| compound | symmetry | system | functional | remark | result |
|---|---|---|---|---|---|
| gaseous ZnMe2(py)⁺ | - | doublet, cation of: dimethyl(pyridine)zinc | ωB97X-D3(BJ) | - | Hirshfeld spin pop. per CH3 ligand (max) 0.69; Hirshfeld spin population on the pyridine ligand 0.01 |
| Si(111) with 100% of its topmost atoms present as Si–H (one H each) | - | gain peak (mostly the rock of CH3 bonded to N; the lower in wavenumber of 2 such) in the infrared difference spectrum (after less before, reacting groups only, field normal to the surface, 20 cm-1 line width) of the step Si-H* + Hf(NEtMe)4 → Si-Hf(NEtMe)3* + HNEtMe, in-plane cell area of 1.2 nm² | r2SCAN+rVV10 | the product may have lower forms | wave number (harmonic) 1118 cm⁻¹ |
| In2O3 in the amorphous phase | - | O atom (bonded to 3 In at 2.08 to 2.10 Å), defect-free, melt-quenched sample 1 | HSE06 on r2SCAN geometries | such values missed their lab check; a learned potential made the glass | ¹⁷O QCC (C_Q) -2.49 MHz |
| Nb2CAs MAX phase | P63/mmc | r2SCAN structure | DFT (PBEsol) | - | average Fermi velocity 6.46 ×10⁵ m/s |
| gaseous BH(CO)⁻ | - | doublet, anion of: carbonylhydridoboron | ωB97X-D3(BJ) | - | ZPVE 0.446 eV; smallest harmonic wavenumber 32 cm⁻¹; harmonic wavenumber of the highest-frequency mode 2784 cm⁻¹ |
| amorphous In-Ga oxide (In:Ga = 1:1) | - | O atom (bonded to 2 In and 1 Ga at 1.82 to 2.11 Å), defect-free, quenched sample 3 | DFT (r2SCAN) | such values missed their lab check; a learned potential made the glass | ¹⁷O QCC (C_Q) 5.76 MHz; quadrupolar asymmetry parameter η_Q 0.06 |
| a free-standing (011) film of 8 cation layers cut from polar orthorhombic (Pca21) Hf0.5Zr0.5O2 | - | polar axis c, Hf and Zr in alternate planes, with 1 × (O²⁻ added on the positive face and O²⁻ taken off on the negative face) per 37 Å² cell | r2SCAN+rVV10 | not checked against measurements; it may have no barrier to the lower form; only metastable | interlayer relaxation between cation layers 7 and 8 relative to the bulk (numbered from the positive polar surface) -4.8 % |
| otherwise hydrogen-terminated Ge(110) surface | - | reaction Si2H5* → SiH* + SiH4(g) (elimination from an adsorbed fragment; the group's SiH3 leaves with one of its own H atoms) at two bonded surface atoms (Ge-Si2H5 and Ge-H), A = 1.36 nm² per surface cell | rev-vdW-DF2//r2SCAN+rVV10 | not checked against measurements | energy of reaction to the separated products 1.65 eV; reaction energy ΔE before by-product desorption, products adsorbed 1.46 eV; desorption energy of the gaseous product 0.19 eV |
| CH3CCH/Mo(110) adsorption system | - | - | rev-vdW-DF2 | - | closest C(ads)–Mo(surf) contact 2.16 Å; longest C-H bond length in the adsorbate 1.11 Å; longest C–C bond in the adsorbed species 1.52 Å |
| layered hexagonal GaN co-doped with 2.08 cat% Li and 4.17 cat% Zr, held flat | - | zero external stress, random alloy modelled by one Ga45Zr2LiN48 SQS | r2SCAN+rVV10 | - | ECN(N) 3.6; d_mean(N), bond length 1.948 Å |
| α-cristobalite SiO2(101) with 4.9 single silanols per nm² | - | C atom (in a molecule with no bond to the surface; bonded to 2 O and C) of intact adsorbed tBuCOOH, coverage 0.61 per nm² | r2SCAN ΔSCF on r2SCAN+rVV10 geometries | its lab check passed, but had no case like this | C 1s binding energy (referenced to the vacuum level of the adsorbate-free surface, calibrated to one measured line) 294.72 eV |
| gas-phase reaction Ru(EtCp)Me(CO)2 + H2 → RuHMe(CO)2 + EtCpH | - | - | r2SCAN-D4//PBE0-D3(BJ) | not checked against measurements; the saddle lies below the separated products; oxidative addition wasn't searched | single-step enthalpy of the transition state relative to separated reactants at 298 K 204.5 kJ/mol |